Crystal & Space group & Case & Functional & Result \\
\hline
AcHO & P-43m & - & the Bethe-Salpeter equation (on r2SCAN's bands) & binding energy of the lowest singlet exciton by the Bethe-Salpeter equation 0.699 eV; height of the first bright exciton above the lowest singlet 0.000 meV; total oscillator strength of the first bright exciton 1.10 per nm³; best-polarised oscillator strength of the first bright exciton 1.1 per nm³; height of the lowest singlet exciton above the lowest triplet 175.0 meV \\
Nb2O4BrF & Cm & - & the Bethe-Salpeter equation (on r2SCAN's bands) & binding energy of the lowest singlet exciton by the Bethe-Salpeter equation 0.605 eV; height of the first bright exciton above the lowest singlet 0.000 meV; total oscillator strength of the first bright exciton 0.24 per nm³; best-polarised oscillator strength of the first bright exciton 0.7 per nm³; height of the lowest singlet exciton above the lowest triplet 14.2 meV \\
rhombohedral cesium lead fluoride & - & - & the Bethe-Salpeter equation (on r2SCAN's bands) & binding energy of the lowest singlet exciton by the Bethe-Salpeter equation 0.721 eV; height of the first bright exciton above the lowest singlet 0.000 meV; total oscillator strength of the first bright exciton 5.03 per nm³; best-polarised oscillator strength of the first bright exciton 7.5 per nm³; height of the lowest singlet exciton above the lowest triplet 404.8 meV \\
Ba$_3$SrNb$_2$O$_9$ (barium strontium niobium oxide) & P6$_3$/m & gap: G0W0 & the Bethe-Salpeter equation (on r2SCAN's bands) & binding energy of the lowest singlet exciton by the Bethe-Salpeter equation 1.358 eV; height of the first bright exciton above the lowest singlet 531 meV; separation of the lowest singlet from the first that isn't dark 251 meV; total oscillator strength of the first bright exciton 0.30 per nm³; best-polarised oscillator strength of the first bright exciton 0.9 per nm³; height of the lowest singlet exciton above the lowest triplet 113.7 meV \\
KZnInCl$_4$ (potassium zinc indium chloride) & Pnma & - & the Bethe-Salpeter equation (on r2SCAN's bands) & binding energy of the lowest singlet exciton by the Bethe-Salpeter equation 1.029 eV; height of the first bright exciton above the lowest singlet 0.000 meV; separation of the lowest singlet from the first that isn't dark 0.000 meV; total oscillator strength of the first bright exciton 2.97 per nm³; best-polarised oscillator strength of the first bright exciton 8.9 per nm³; height of the lowest singlet exciton above the lowest triplet 1117.4 meV \\
NbBO$_4$ & I4$_1$/amd & - & the Bethe-Salpeter equation (on r2SCAN's bands) & binding energy of the lowest singlet exciton by the Bethe-Salpeter equation 0.525 eV; height of the first bright exciton above the lowest singlet 0.000 meV; total oscillator strength of the first bright exciton 0.40 per nm³; height of the lowest singlet exciton above the lowest triplet 96.6 meV \\
RbK3TiS4 & R3m, #160 & - & the Bethe-Salpeter equation (on r2SCAN's bands) & binding energy of the lowest singlet exciton by the Bethe-Salpeter equation 2.342 eV; height of the first bright exciton above the lowest singlet 179 meV; total oscillator strength of the first bright exciton 0.14 per nm³; best-polarised oscillator strength of the first bright exciton 0.4 per nm³; height of the lowest singlet exciton above the lowest triplet 237.6 meV \\
PdZrCl$_6$ (palladium zirconium chloride) & C2/c & - & the Bethe-Salpeter equation (on r2SCAN's bands) & binding energy of the lowest singlet exciton by the Bethe-Salpeter equation 1.938 eV; height of the lowest singlet exciton above the lowest triplet 752.8 meV \\
L-antimony(III) oxyfluoride & - & - & the Bethe-Salpeter equation (on r2SCAN's bands) & binding energy of the lowest singlet exciton by the Bethe-Salpeter equation 0.491 eV; height of the first bright exciton above the lowest singlet 34 meV; height of the lowest singlet exciton above the lowest triplet 539.3 meV \\
NH$_4$Cl$_5$ & I$\bar{4}$2m & - & the Bethe-Salpeter equation (on r2SCAN's bands) & binding energy of the lowest singlet exciton by the Bethe-Salpeter equation 2.608 eV; height of the first bright exciton above the lowest singlet 1524 meV; separation of the lowest singlet from the first that isn't dark 1524 meV; total oscillator strength of the first bright exciton 0.21 per nm³; best-polarised oscillator strength of the first bright exciton 0.3 per nm³; height of the lowest singlet exciton above the lowest triplet 818.4 meV \\
Cs3H(SH)2 & P4/mmm & - & the Bethe-Salpeter equation (on r2SCAN's bands) & binding energy of the lowest singlet exciton by the Bethe-Salpeter equation 0.841 eV; height of the first bright exciton above the lowest singlet 202 meV; separation of the lowest singlet from the first that isn't dark 202 meV; height of the lowest singlet exciton above the lowest triplet 430.9 meV \\
K$_2$NiF$_6$ (potassium hexafluoronickelate(IV)) & Fm$\bar{3}$m & - & the Bethe-Salpeter equation (on r2SCAN's bands) & binding energy of the lowest singlet exciton by the Bethe-Salpeter equation 4.497 eV; height of the first bright exciton above the lowest singlet 2694 meV; total oscillator strength of the first bright exciton 0.95 per nm³; height of the lowest singlet exciton above the lowest triplet 639.3 meV \\
NaAcS2 & I41/amd & - & the Bethe-Salpeter equation (on r2SCAN's bands) & binding energy of the lowest singlet exciton by the Bethe-Salpeter equation 0.388 eV; height of the first bright exciton above the lowest singlet 0.000 meV; separation of the lowest singlet from the first that isn't dark 0.000 meV; total oscillator strength of the first bright exciton 0.22 per nm³; best-polarised oscillator strength of the first bright exciton 0.7 per nm³ \\
GeNCl & Pca2$_1$ & - & the Bethe-Salpeter equation (on r2SCAN's bands) & binding energy of the lowest singlet exciton by the Bethe-Salpeter equation 0.620 eV; height of the first bright exciton above the lowest singlet 0.000 meV; total oscillator strength of the first bright exciton 0.19 per nm³; height of the lowest singlet exciton above the lowest triplet 291.5 meV \\
NaNH$_2$ (sodium amide) & Fddd & - & the Bethe-Salpeter equation (on r2SCAN's bands) & binding energy of the lowest singlet exciton by the Bethe-Salpeter equation 0.954 eV; height of the first bright exciton above the lowest singlet 0.000 meV; separation of the lowest singlet from the first that isn't dark 0.000 meV; total oscillator strength of the first bright exciton 1.31 per nm³; best-polarised oscillator strength of the first bright exciton 3.9 per nm³; height of the lowest singlet exciton above the lowest triplet 212.4 meV \\
HfK$_2$S$_2$F$_2$ & C2/m & - & the Bethe-Salpeter equation (on r2SCAN's bands) & binding energy of the lowest singlet exciton by the Bethe-Salpeter equation 0.889 eV; height of the first bright exciton above the lowest singlet 0.000 meV; separation of the lowest singlet from the first that isn't dark 0.000 meV; total oscillator strength of the first bright exciton 2.05 per nm³; best-polarised oscillator strength of the first bright exciton 6.2 per nm³; height of the lowest singlet exciton above the lowest triplet 125.4 meV \\
NaHS (sodium hydrosulfide) & R3m & - & the Bethe-Salpeter equation (on r2SCAN's bands) & binding energy of the lowest singlet exciton by the Bethe-Salpeter equation 0.581 eV; height of the first bright exciton above the lowest singlet 0.000 meV; total oscillator strength of the first bright exciton 3.71 per nm³; best-polarised oscillator strength of the first bright exciton 5.6 per nm³ \\
K$_2$GeF$_6$ (potassium hexafluorogermanate) & P6$_3$mc & gap: G0W0 & the Bethe-Salpeter equation (on r2SCAN's bands) & binding energy of the lowest singlet exciton by the Bethe-Salpeter equation 2.660 eV; height of the first bright exciton above the lowest singlet 786 meV; separation of the lowest singlet from the first that isn't dark 786 meV; total oscillator strength of the first bright exciton 1.66 per nm³; best-polarised oscillator strength of the first bright exciton 5.0 per nm³; height of the lowest singlet exciton above the lowest triplet 306.7 meV \\
SrIF & P4/nmm & - & the Bethe-Salpeter equation (on r2SCAN's bands) & binding energy of the lowest singlet exciton by the Bethe-Salpeter equation 0.642 eV; height of the first bright exciton above the lowest singlet 177 meV; total oscillator strength of the first bright exciton 7.25 per nm³; best-polarised oscillator strength of the first bright exciton 10.9 per nm³; height of the lowest singlet exciton above the lowest triplet 182.2 meV \\
tetragonal yttrium niobate & - & gap: G0W0 & the Bethe-Salpeter equation (on r2SCAN's bands) & binding energy of the lowest singlet exciton by the Bethe-Salpeter equation 1.146 eV; separation of the lowest singlet from the first that isn't dark 89 meV; height of the lowest singlet exciton above the lowest triplet 149.4 meV \\
P4O7S & Pmc21 & gap: G0W0 & the Bethe-Salpeter equation (on r2SCAN's bands) & binding energy of the lowest singlet exciton by the Bethe-Salpeter equation 1.213 eV; height of the first bright exciton above the lowest singlet 71 meV; separation of the lowest singlet from the first that isn't dark 71 meV; total oscillator strength of the first bright exciton 1.28 per nm³; best-polarised oscillator strength of the first bright exciton 3.9 per nm³; height of the lowest singlet exciton above the lowest triplet 737.4 meV \\
RbH (rubidium hydride) & Cmcm & gap: G0W0 & the Bethe-Salpeter equation (on r2SCAN's bands) & binding energy of the lowest singlet exciton by the Bethe-Salpeter equation 0.721 eV; separation of the first bright exciton from the lowest singlet 64 meV; total oscillator strength of the first bright exciton 2.30 per nm³; best-polarised oscillator strength of the first bright exciton 6.9 per nm³; height of the lowest singlet exciton above the lowest triplet 311.4 meV \\
AgAuO2 & P21/c & - & the Bethe-Salpeter equation (on r2SCAN's bands) & binding energy of the lowest singlet exciton by the Bethe-Salpeter equation 0.169 eV; height of the first bright exciton above the lowest singlet 41 meV; separation of the lowest singlet from the first that isn't dark 41 meV; total oscillator strength of the first bright exciton 0.32 per nm³; best-polarised oscillator strength of the first bright exciton 1.0 per nm³; height of the lowest singlet exciton above the lowest triplet 96.1 meV \\
Cs$_2$Ti$_2$O$_5$ (cesium dititanate) & C2/m & - & the Bethe-Salpeter equation (on r2SCAN's bands) & binding energy of the lowest singlet exciton by the Bethe-Salpeter equation 1.443 eV; height of the first bright exciton above the lowest singlet 0.000 meV; separation of the lowest singlet from the first that isn't dark 0.000 meV; total oscillator strength of the first bright exciton 0.14 per nm³; best-polarised oscillator strength of the first bright exciton 0.4 per nm³; height of the lowest singlet exciton above the lowest triplet 40.5 meV \\